When a neutral Ir vacancy (12-fold site) in YIr6Ge3Si (P-6m2) (33-atom cell) is calculated with HSE06 hybrid DFT, the density of states within about 0.4 eV of the Fermi energy is 0.254 states/eV per atom.
When ZrPd2P2 (P-3m1) is calculated with DFT (PBEsol), the density of states within about 0.4 eV of the Fermi energy is 0.550 states/eV per atom.
When a neutral missing Pd atom (5-fold site) in tetragonal Y₂Pd₃CuGa₄ (P4̄m2) (30-atom cell) is calculated with DFT (PBEsol), the density of states within about 0.4 eV of the Fermi energy is 0.567 states/eV per atom.
When substitutional Co on the Cu site in orthorhombic SrCu₂O₃ (Cmmm) (25% Co) is calculated with DFT-LDA, the density of states within about 0.4 eV of the Fermi energy is 0.608 states/eV per atom, the DOS spin polarization near EF is -52.10 %, the net spin magnetisation per cell is 1.945 Bohr magnetons and the maximum site-projected spin moment is 1.439 Bohr magnetons.
We ran rMS-RPBEl on trigonal Hf₃NbAl₂C₂ (P3m1) and found that its density of states within about 0.4 eV of the Fermi energy is 0.323 states/eV per atom.
We ran DFT-LDA on orthorhombic Mg₆Sn₅Bi (Immm) and found that its density of states within about 0.4 eV of the Fermi energy is 0.429 states/eV per atom.
We ran HSE06 hybrid DFT on Zr2WTiTe8 (P-1) and found that its density of states within about 0.4 eV of the Fermi energy is 0.426 states/eV per atom.
We ran rVV10 on trigonal HfZr₃Se₆Te₂ (P3m1) and found that its density of states within about 0.4 eV of the Fermi energy is 0.222 states/eV per atom.
When neutral P on the Pd site (site 1 of 3) in triclinic MgPd₃P (P1̄) (30-atom cell) is calculated with r2SCAN+rVV10, the density of states within about 0.4 eV of the Fermi energy is 0.374 states/eV per atom.
When a neutral missing Al atom in cubic RuCu₃Al₈ (Pm3̄m) (24-atom cell) is calculated with HSE06 hybrid DFT, the density of states within about 0.4 eV of the Fermi energy is 0.350 states/eV per atom.
When hexagonal Pd₂Ge is calculated with DFT-LDA, the density of states within about 0.4 eV of the Fermi energy is 0.246 states/eV per atom.
When monoclinic MgAg₈In₂ (C2/m) is calculated with OFR2, the density of states within about 0.4 eV of the Fermi energy is 0.282 states/eV per atom.